Simulation summary

According to r2SCAN, Nb7B2 (space group Pmma, #51) has a net moment of 0.00 μB per atom.
According to r2SCAN, BaAlSn3 (space group P2/m, #10) has a net moment of 0.00 μB per atom.
At the r2SCAN level, DyMn8Si (space group Cmcm, #63) (remark: 4f moments left out) shows a net moment of 0.00 μB per atom.
According to r²SCAN+rVV10, NaTaWN4 (space group Pnma) has a net moment of 0.00 μB per atom.
At the r²SCAN+U level, SrGe2O5 (space group P43, #78) shows a net moment of 0.00 μB per atom.
At the r²SCAN+rVV10 level, VSCl (space group F-43m, #216) (remark: the magnetic order is undecided) shows a net moment of 0.00 μB per atom.
According to r2SCAN, Y3BO3N2 (space group Pmmm, #47) has a net moment of 0.00 μB per atom.
According to r²SCAN+rVV10, YBiIn2O6 (space group Ibca) has a net moment of 0.00 μB per atom.
At the r2SCAN level, Sr2GaTaO6 (space group I4/m, #87) shows a net moment of 0.00 μB per atom.
According to r2SCAN, Cs2Ba2OTe2 (space group I4/mmm, #139) has a net moment of 0.00 μB per atom.
According to r2SCAN, C14 Ta2Ni3Si has a net moment of 0.48 μB per atom.
According to r2SCAN, CaNdNi6 (space group Pm, #6) (remark: 4f moments left out; the magnetic order is undecided) has a net moment of 0.19 μB per atom.
At the r²SCAN+rVV10 level, BaInNb2N5 (space group Pnma, #62) shows a net moment of 0.00 μB per atom.
At the r²SCAN+rVV10 level, Li6SbN (space group Cmme, #67) shows a net moment of 0.00 μB per atom.
According to r2SCAN, Ti2Fe2CuSb2 (space group R3m, #160) has a net moment of 0.00 μB per atom.
At the r2SCAN level, RbMgNbO4 (space group Pna21, #33) shows a net moment of 0.00 μB per atom.
At the r2SCAN level, Al2SiO5 (space group Pbam, #55) shows a net moment of 0.00 μB per atom.
According to r2SCAN, ZrNbSi2 (space group Pmc21, #26) has a net moment of 0.00 μB per atom.
At the r²SCAN+rVV10 level, GaNbSbO5 (space group C2, #5) shows a net moment of 0.00 μB per atom.
At the r²SCAN+rVV10 level, PO2 (space group P21/m) shows a net moment of 0.00 μB per atom.
According to r2SCAN, Ca3Sn3O4 (space group P-3m1, #164) has a net moment of 0.00 μB per atom.
According to r2SCAN, GeRu2O5 (space group Pmn21, #31) has a net moment of 0.00 μB per atom.
According to r²SCAN+rVV10, MnCuZnP2 (space group P21/c, #14) has a net moment of 0.00 μB per atom.
At the r2SCAN level, WRu4 (space group Cmcm) shows a net moment of 0.00 μB per atom.
According to r2SCAN, NiBeB (space group Pnma, #62) has a net moment of 0.00 μB per atom.
According to r2SCAN, CsCl-type ThN has a net moment of 0.00 μB per atom.